Compound; Case; Theory; Remark; Result
elementary step CO* -> C* + O* on the Ru(10-15) surface; -; RPBE//rev-vdW-DF2; -; "activation barrier relative to the adsorbed reactant 0.93 eV; apparent activation barrier, referenced to the gas-phase reactant -0.49 eV"
SiH2(NMe2)2 adsorbed on bare CoSi2(111), ending in a Si-Co-Si trilayer; coverage 0.91 per nm², intact; rev-vdW-DF2; partly dissociated, with a bond stretched by over 18%; shortest Si-Co bond length between adsorbate and surface 2.37 Å
fluorinated wurtzite ZnO(10-10), with 11.9 F per nm²; "surface Zn atom (bonded to 2 F and O, and to Cl of the adsorbate; 1.4 Å below the adsorbate-free surface's top heavy atom) beside reacted HfCl4 (split into Cl3Hf (on F, O and Zn) and Cl (on Zn)), coverage 0.75 per nm²"; r²SCAN ΔSCF on r²SCAN+rVV10 geometries; "its lab check passed, but had no case like this; the surface is metastable, as it has a lower form; its calibration, in a metal, may not carry over; other products may be lower"; Zn 2p3/2 BE (vs. E_vac of the adsorbate-free surface, one-point calibration to experiment) 1029.13 eV
a-HfO₂ (6.7 OH/nm²); reaction HfCp(OMe)3 → Hf(C5H5)(OMe)2* + OMe* (HfCp(OMe)3 = (cyclopentadienyl)trimethoxohafnium), 1.19 nm² cell, gas at 10 Pa; transition-state theory on rev-vdW-DF2//r²SCAN+rVV10; "this method missed its lab check on sticking probabilities; a lower path may exist; one patch of a glass that a learned potential made; with estimated vibrations"; decadic logarithm of the rate coefficient in s⁻¹ for reaction out of the adsorbed state at 250 °C 1.3
two-atom system of uncharged Be and Bi in free space; lowest electronic state found, head-on collision, by centre-of-mass energy; scalar-relativistic LDA; not checked against measurements; "minimum interatomic separation R_min in a collision at 300 eV 0.625 Å; minimum interatomic separation R_min in a collision at 1000 eV 0.4097 Å; minimum interatomic separation R_min in a collision at 3000 eV 0.2617 Å"
protolysis reaction WCl₅(g) + HN(CH₃)₂(g) → W(N(CH₃)₂)Cl₄(g) + HCl(g); -; transition-state theory with Eckart tunneling on r²SCAN-D4//ωB97X-D3(BJ); "the same calculation in ωB97M-V missed its lab check on rates; strong spin-orbit coupling is left out"; "log10(k∞/cm³ molecule⁻¹ s⁻¹) at 100 °C -16.1; log10(k∞/cm³ molecule⁻¹ s⁻¹) at 200 °C -15.7; log10(k∞/cm³ molecule⁻¹ s⁻¹) at 300 °C -15.4; log10(k∞/cm³ molecule⁻¹ s⁻¹) at 400 °C -15.2"
La-substituted wurtzite GaN (8.33% cation-site substitution); stress-free, one quasi-random Ga44La4N48 cell, uniform polarization reversal through the layered hexagonal structure; HSE06 on r²SCAN+rVV10 geometries; not checked against measurements; ferroelectric switching energy barrier 434.7 meV per formula unit
Si segregated at the Σ5 (210)[001] symmetric tilt grain boundary in bcc Mo; one solute atom per 0.89 nm²; DFT-r2SCAN; only its sign was checked against measurements; "effect of solute on work of separation, per solute atom, Rice-Wang (positive = cohesion-enhancing, negative = embrittling), ground-state solute site on either fracture surface -0.37 eV; W_sep(segregated) − W_sep(clean), solute at the lowest-energy site on either fracture surface -0.07 J/m²"
β-ZrF4(100); reaction Zr* + 4 F* + 4 Hacac(g) → Zr vacancy + Zr(acac)4(g) + 4 HF(g) at a top Zr atom (originally bonded to 6 F), 1.54 nm² cell; ωB97M-V//r²SCAN+rVV10; r2SCAN+rVV10 missed its lab check on which materials etch; overall ΔE per removed atom 3.22 eV
first transition state in the aqueous cleavage of the B-O bond of B(OH)2-OSi(OH)3 (a cluster model of borosilicate glass) by water (helped by H3PO4); "3 further explicit waters, etchant at 1 mol/L, associative path; at this point: B-O forms"; ωB97M-V/SMD//B3LYP-D4; -; "Wiberg bond order between the central B and the leaving O 0.88; intrinsic atomic orbital partial charge on the central boron atom 0.92 e; IAO charge on the leaving O -0.85 e; B-O WBO (bond being formed) 0.25"
amorphous In-Ga-Zn oxide (In:Ga:Zn = 4:2:3); "Ga atom (bonded to 4 O; 3.94 Å from the defect) at an O vacancy holding one H (charge +1; as H on metal; the missing O was bonded to 2 In and 2 Zn; nearest metals In at 2.0 Å, Zn at 2.2 Å, In at 2.3 Å, Zn at 2.6 Å and In at 3.4 Å)"; DFT-r2SCAN; "such values missed their lab check; a learned potential made the glass"; "⁷¹Ga quadrupole coupling constant (C_Q) -18.7 MHz; quadrupolar asymmetry parameter ηQ 0.71"
CF4 adsorbed on β-Si3N4(0001) with 6.0 NH2 and 6.0 NH per nm²; coverage 0.67 per nm², intact; ωB97M-V//r²SCAN+rVV10; not checked against measurements; electronic adsorption energy ΔE_ads, exothermic negative -0.20 eV
reaction C2H4* → 2 CH2* on Si-terminated C49-TiSi2(021) (axes a < c < b); -; harmonic transition-state theory on r²SCAN+rVV10//rev-vdW-DF2; the same calculation in rev-vdW-DF2 missed its lab check on barriers; "log10(kf/s⁻¹) at 200 °C 4.6; log10(kf/s⁻¹) at 300 °C 6.0; log10(kf/s⁻¹) at 400 °C 7.1; log10(k_rev/s⁻¹) at 300 °C, per site at unit coverages 5.0; log10 of the reaction probability per incident gas molecule at 300 °C 0.0"
amorphous InGaZnO₄ generated with a cooling rate of 270 K/ps; "In atom (with a share of the trapped electrons; neighbours O at 2.11, 2.20 and 2.20 Å; nearest metal Zn at 2.87 Å; 3.75 Å from the defect) at an O vacancy holding one H (charge -1; as H on metal; the missing O was bonded to 1 In and 2 Ga; nearest metals Ga at 1.7 Å, Ga at 1.8 Å, In at 2.5 Å, Ga at 3.4 Å and Zn at 3.4 Å)"; DFT-r2SCAN; "such values missed their lab check, which had only other elements; a learned potential made the glass; metals trap two of the electrons, and in HSE06 such forms are almost never as stable as charge +1; includes a lasting rearrangement of the glass"; "QCC C_Q for In-115 -346 MHz; quadrupolar asymmetry parameter ηQ 0.38"
two-atom system of uncharged Cl and Bi in free space; lowest electronic state found, relative to the separate atoms; scalar-relativistic CCSD(T); not checked against measurements; "interaction potential at an internuclear distance of 0.4 Å 3881.0 eV; interaction potential at an internuclear distance of 0.45 Å 2769.3 eV; interaction potential at an internuclear distance of 0.5 Å 2028.1 eV; interaction potential at an internuclear distance of 0.6 Å 1166.0 eV; interaction potential at an internuclear distance of 0.7 Å 697.2 eV; interaction potential at an internuclear distance of 0.8 Å 426.8 eV"
one Sn atom on free-standing monolayer 1H-WSe2 with a vacancy of one W and three of its Se neighbours (cut from the upper face); -; rev-vdW-DF2 on r²SCAN+rVV10 geometries; the same calculation in r2SCAN+rVV10 missed its lab check; "maximum binding energy over all sites, relative to the free atom (positive = bound) 3.09 eV; transition-state energy relative to the isolated atom, for passage through the sheet -2.40 eV; relative energy of the deepest site (zero: adatom on pristine sheet) -2.11 eV; relative energy of the pass-through transition state (zero: adatom on pristine sheet) -1.43 eV"
C₂H₄ adsorbed on the N-terminated (10-11) surface of ε-TaN; -; detailed balance with unit sticking on RPBE//rev-vdW-DF2; the same calculation in rev-vdW-DF2 missed its lab check on binding energies; "log10 of the rate constant for desorption in s⁻¹ at 200 °C 3.2; log10 of the rate constant for desorption in s⁻¹ at 300 °C 5.5; log10 of the rate constant for desorption in s⁻¹ at 400 °C 7.1"
an isolated pair of neutral He and Ne atoms; lowest electronic state found, classical scattering by the repulsive part of the potential, by centre-of-mass energy; scalar-relativistic MP2; the same calculation in r2SCAN missed its lab check on noble gases' repulsion below 80 eV; "momentum-transfer cross section at 100 eV 0.807 Å²; momentum-transfer cross section at 300 eV 0.312 Å²; momentum-transfer cross section at 1000 eV 0.101 Å²; momentum-transfer cross section at 3000 eV 0.0279 Å²"
electron-attachment-induced cleavage of vapor-phase RuBr₂(CO)₄ into neutral RuBr(CO)₄ and the atomic bromine anion; -; ωB97M-V//ωB97X-D3(BJ); not checked against measurements; thermochemical threshold at 0 K -0.57 eV
fluorine-on-oxygen substitutional defect in amorphous indium-gallium-zinc oxide (In:Ga:Zn molar ratio of 1:3:6); at an O site originally bonded to Ga at 1.79 Å, Zn at 1.90 Å, Zn at 2.00 Å, Fermi level at the conduction band minimum, against ½F2 and ½O2; DD-PBE0; "a learned potential made the glass; not checked against measurements; one site in one model"; E_form, charge state -1 0.12 eV
clean m-ZrO₂(-111); "O atom (bonded to H and C, and to Zr of the surface; donating an H bond to O) of intact adsorbed acetylacetone (enol), coverage 0.75 per nm²"; r²SCAN ΔSCF on r²SCAN+rVV10 geometries; "not checked against measurements; at best metastable, as a reacted form is lower"; "core-level O 1s binding-energy shift (relative to O bonded to H and C in gaseous Hacac) -0.91 eV; initial-state part of the O 1s shift (relative to O bonded to H and C in gaseous Hacac) 0.47 eV; final-state (screening) part of the O 1s shift (relative to O bonded to H and C in gaseous Hacac) -1.38 eV"
2H-MoSe₂ (monolayer, free-standing), defect: CH_Se; -; r²SCAN+rVV10; "a carrier spreads over the cell; a lower bound, as the guest's own compounds aren't counted; not checked against measurements"; "neutral-defect formation energy (molybdenum-rich, C from graphite, H from gaseous H₂) 1.39 eV; neutral-defect formation energy (selenium-rich, C from graphite, H from gaseous H₂) 2.41 eV"
Ni-for-Se substitution in a freestanding 2H-phase WSe₂ monolayer; -; dielectric-dependent range-separated hybrid r²SCAN; -; "stable charge state at midgap Fermi level 0.00 e; largest stable q (signed) 1 e; lower end of the range of stable charges -1 e"
TiN; complex formed by a titanium-site vacancy and rhenium at the titanium position, in the lowest form on its migration path; RPBE; "a rival form or path lies close; not checked against measurements"; "minimum principal component of the elastic dipole tensor (positive = expansive) -4.6 eV; middle principal value of the elastic dipole tensor Pij (positive = expands the crystal) -4.6 eV; largest principal value of the elastic dipole tensor (positive for lattice expansion) -3.1 eV"